Computed values

At the rev-vdW-DF2 level, a bilayer of ZrSSe (Se-Zr-S from the bottom) on ZrS2 midway between AbC AbC and AbC BcA stacking (sites lettered from the bottom, anions in capitals, strained to a common lattice) (remark: not checked against measurements) shows an electrostatic potential difference (vacuum above minus vacuum below) of 49.1 mV.